DFT results

Calculations on hexagonal Au4Mg6Ba (space group P-6m2, No. 187) with GGA-PBEsol yield a density of states within about 0.4 eV of the Fermi level of 0.488 states/eV per atom.
With HSE, we obtain for neutral Pt_Ga in trigonal Ga3PtSr3Ge2 (space group P31m, No. 157) (27-atom supercell) a density of states within about 0.4 eV of the Fermi level of 0.358 states/eV per atom.
With r²SCAN, we obtain for In substituting for Si in B20 NiSi (space group P213) (1 in 16) (remark: doubtful: the average over energy may be far from the value at the Fermi level itself, and can even change the other way) a density of states within about 0.4 eV of the Fermi level of 0.318 states/eV per atom.
Calculations on neutral Au_i in orthorhombic Au3Zr (space group Pmmn, No. 59) (32-atom supercell) with optB88-vdW yield a density of states within about 0.4 eV of the Fermi level of 0.409 states/eV per atom.
Calculations on orthorhombic Ni2RhSc3Ge3 (space group Amm2, No. 38) with LAK yield a density of states within about 0.4 eV of the Fermi level of 0.475 states/eV per atom.
With HSE, we obtain for neutral V_Bi in monoclinic BiSc4As2 (space group P2_1/m, No. 11) (28-atom supercell) a density of states within about 0.4 eV of the Fermi level of 0.503 states/eV per atom.
Calculations on neutral Te_Mo (site 1 of 2) in triclinic VMo2WTe8 (space group P1, No. 1) (24-atom supercell) with rVV10 (remark: doubtful: it relaxed to a cell whose proportions differ from the given one's by over 8%) yield a density of states within about 0.4 eV of the Fermi level of 0.596 states/eV per atom, a spin polarisation near the Fermi level of -2.57 %, a net spin moment of the cell of 0.470 μB and a largest spin moment on one atom of 0.248 μB.
With OFR2, we obtain for Pd substituting for Cu (site 2 of 2) in Cu3Al (space group I4/mmm) (16.7% Pd) a density of states within about 0.4 eV of the Fermi level of 0.317 states/eV per atom.
With HSE, we obtain for hexagonal CuPdCa2P2 (space group P-6m2, No. 187) a density of states within about 0.4 eV of the Fermi level of 0.229 states/eV per atom.
With mBEEF, we obtain for Au_Si in hexagonal BaSi2 (barium disilicide) (space group P6/mmm, No. 191) (dopant: Au, 12.5%) a density of states within about 0.4 eV of the Fermi level of 0.369 states/eV per atom.
With r2SCAN+D3(BJ), we obtain for trigonal K2NbCl6 (potassium hexachloroniobate(IV)) (space group P-3m1, No. 164) a density of states within about 0.4 eV of the Fermi level of 0.744 states/eV per atom.
Calculations on a neutral N interstitial in SrPd12 (space group Immm) (26-atom cell) with GGA-PBEsol yield a density of states within about 0.4 eV of the Fermi level of 1.248 states/eV per atom.